HISS predicts that a thin (11-20)-oriented layer of OZr<sub>3</sub> (about 11 Å thick, with Ti for the outermost Zr) has a calculated VBM–CBM gap of 0.00 eV. WC predicts that Ag<sub>2</sub>GeHgS<sub>3</sub>Te in Cm has a calculated VBM–CBM gap of 0.00 eV. r2SCAN gives Mo<sub>5</sub>NbW<sub>2</sub> in I4/mmm a calculated VBM–CBM gap of 0.00 eV. BEEF-vdW predicts that Co<sub>7</sub>Nb<sub>2</sub> in C2/m has a calculated VBM–CBM gap of 0.00 eV. HSE06 gives MgPbS<sub>2</sub>(11-20) surface in R-3m (5.8 Å film) a calculated VBM–CBM gap of 0.96 eV. r2SCAN predicts that NbPd6Zn in P4/mmm has a calculated VBM–CBM gap of 0.00 eV. HISS gives InAlS2 in Ima2 a calculated VBM–CBM gap of 1.94 eV. HSE06 predicts that a thin (100)-oriented layer of Ge<sub>2</sub>La<sub>2</sub>Sc (about 8 Å thick (on the ordered crystal's own axes), with Lu for the outermost La) has a calculated VBM–CBM gap of 0.00 eV. BEEF-vdW predicts that MgScGa in Pnma has a calculated VBM–CBM gap of 0.00 eV. HSE06 predicts that GaIr<sub>4</sub>Sc<sub>5</sub>(110) surface in P4/mmm (6.8 Å film) has a calculated VBM–CBM gap of 0.00 eV. HISS predicts that ordered In<sub>0.5</sub>Ga<sub>0.5</sub>S<sub>0.5</sub>Se<sub>0.5</sub> in P2/m has a calculated VBM–CBM gap of 2.37 eV. HSE06 predicts that AlNi<sub>2</sub>P(010) surface in P2<sub>1</sub>/c (5.4 Å film) has a calculated VBM–CBM gap of 0.00 eV. HSE06 gives ordered Ta<sub>3</sub>W<sub>0.5</sub>Mo<sub>0.5</sub>(100) surface in I4/mmm (11.4 Å film) a calculated VBM–CBM gap of 0.00 eV. DD-RSH-CAM gives Ag<sub>3</sub>AsCs<sub>3</sub>P in R3m a calculated VBM–CBM gap of 2.40 eV. r2SCAN gives ordered CdSe<sub>0.25</sub>S<sub>0.75</sub> in P-43m a calculated VBM–CBM gap of 1.36 eV. vdW-DF2 predicts that MgCd3S4 in P-4m2 has a calculated VBM–CBM gap of 1.12 eV. HSE06 gives aluminium(11-20) surface in R-3m (11.4 Å film) a calculated VBM–CBM gap of 0.00 eV. When bulk Al (Fm-3m) is measured, the band gap is 0 eV (a metal, no gap). HSE06 gives the (100) surface of Zr2PtSi2Ge in Pmn21 (8.1 Å film) a calculated VBM–CBM gap of 0.00 eV. TM predicts that Ti<sub>3</sub>W in Cmcm has a calculated VBM–CBM gap of 0.00 eV. HISS gives PtRh<sub>3</sub>(0001) surface in P6<sub>3</sub>/mmc (8.8 Å film) a calculated VBM–CBM gap of 0.00 eV. HSE06 predicts that the (100) surface of ScBiO3 in Pnma (8.8 Å film) has a calculated VBM–CBM gap of 3.19 eV. HSE06 predicts that K<sub>2</sub>PdTe<sub>2</sub> in Immm has a calculated VBM–CBM gap of 0.91 eV. rev-vdW-DF2 gives FGaSe in Pnnm a calculated VBM–CBM gap of 2.37 eV. r2SCAN predicts that a thin (001)-oriented layer of BaCuSe<sub>3</sub>Sn (about 9 Å thick (on the ordered crystal's own axes)) has a calculated VBM–CBM gap of 0.00 eV.